Simulation summary

Task: estimate the rev-vdW-DF2 result for TiCpCl3 adsorbed on Al-terminated Al3Ti(110) precovered with 5.0 C2H5 per nm² (1.4 nm² surface supercell).
Answer: maximum Ti–C bond distance in the adsorbate 2.37 Å, length of the C–C bond in the adsorbed state 1.42 Å and Ti–Cl bond distance in the adsorbate 2.23 Å